{"formula": "Zr4Zn2O", "sg": "C2/m", "xc": "anisotropic Eliashberg theory in r2SCAN", "r2SCAN superconducting critical temperature from the anisotropic Eliashberg equations [K]": 6.8}
{"formula": "TbSBr", "sg": "P21/c", "xc": "r2SCAN+rVV10", "density ρ [g/cc]": 5.82, "ΔE vs. competing phases [meV per atom]": -5, "expt.": "density = 5.79 g/cm³ (monoclinic, X-ray density)"}
{"formula": "LiI (lithium iodide)", "sg": "P63/mmc", "xc": "Boltzmann equation in r2SCAN+rVV10", "average relative linewidth ⟨Γ/ω⟩ at 300 K from the r2SCAN phonon Boltzmann equation [%]": 24.17}
{"formula": "Cu4TiTe4", "sg": "P-43m", "xc": "r2SCAN+rVV10", "bulk modulus B0 [GPa]": 66}
{"formula": "CuZn2InS4 (110) surface", "sg": "Pmn21", "xc": "r²SCAN", "E_surf [J/m²]": 0.40}
{"formula": "Ca3Sn5", "sg": "Cmcm", "xc": "r²SCAN", "clean-limit coherence length (r2SCAN) [nm]": 578, "intrinsic London penetration depth calculated with r²SCAN [nm]": 75, "twice the first moment of the Eliashberg function α²F(ω) [meV²]": 71.5, "ω_log (r2SCAN) [meV]": 9.6}
{"formula": "CdAlBiTe", "sg": "R3m", "xc": "Boltzmann equation in r2SCAN", "Wigner coherence term as a fraction of the total lattice thermal conductivity at 300 K (r2SCAN, Boltzmann transport) [%]": 1.00, "anisotropy factor κ_lat(max)/κ_lat(min) at T = 300 K from the BTE with the r2SCAN meta-GGA": 1.15, "κ_lat along the lowest-conductivity axis (T = 300 K, BTE, r²SCAN) [W/m-K]": 6.11, "r2SCAN average phonon linewidth-to-frequency ratio at 300 K [%]": 1.1, "average κL at 300 K (BTE, r2SCAN) [W/m-K]": 6.73}
{"formula": "ScCuSi (112) surface", "sg": "Pnma", "xc": "r²SCAN", "E_vac − EF [eV]": 4.09}
{"formula": "Al2Hf5N3", "sg": "R-3m", "xc": "the Boltzmann equation for a metal (on r2SCAN's electron-phonon coupling, with PBEsol's spin-orbit correction)", "electron mean free path λ at 300 K (r2SCAN, with any SOC correction) [nm]": 5.5, "r2SCAN electron-phonon resistivity at 300 K, SOC-corrected where applicable [μΩ-cm]": 41.04, "line resistivity at 8 nm linewidth and 300 K (square cross-section, r2SCAN with any spin-orbit coupling correction) [μΩ-cm]": 53.9, "Drude relaxation time at 300 K (r2SCAN, with any spin-orbit correction) [fs]": 11.6, "resistivity anisotropy ρ_max/ρ_min": 1.59, "phonon-limited resistivity along the most conductive direction at 300 K [μΩ-cm]": 35.97}
{"formula": "La4AgTe3", "sg": "Pm-3m", "xc": "r²SCAN", "density ρ [g/cc]": 6.43, "ΔE vs. competing phases [meV per atom]": 53, "cohesion energy [eV atom⁻¹]": 4.57, "N(EF) [per eV per atom]": 0.77}
{"formula": "Li2Ti4O9", "sg": "C2/m", "xc": "r2SCANh", "formation energy [eV atom⁻¹]": -3.12}
{"formula": "InGeTe2", "sg": "R-3m", "xc": "G0W0@r2SCAN", "G0W0 electron lifetime at 2 eV [fs]": 13.1, "mean free path for inelastic scattering of 2 eV electrons at the G0W0 level [nm]": 14.1, "mean free path for inelastic scattering of 5 eV electrons at the G0W0 level [nm]": 2.5, "quasihole lifetime at 2 eV from one-shot GW [fs]": 10.5, "hole λ_inel (2 eV, G₀W₀) [nm]": 8.2}
{"formula": "Sc6O5", "sg": "C2/m", "xc": "r²SCAN", "cell volume per atom [Å3/atom]": 12.1}
{"formula": "Ag2(NO3)Cl", "sg": "Pnma", "xc": "BSE on r2SCAN", "O K-edge XLD [Mb]": 4.10, "Bethe-Salpeter exciton binding energy Eb of the first O 1s absorption peak [eV]": 3.0}
{"formula": "kesterite AgCuZnSnSe4", "case": "gap: HSE06, wavelength: 2000, height: 310", "xc": "r2SCAN with the gap of HSE06, with independent particles", "n_max at 2000 nm": 3.05}
{"formula": "ScInTe3", "sg": "R3m", "xc": "r²SCAN", "bulk modulus B0 [GPa]": 23}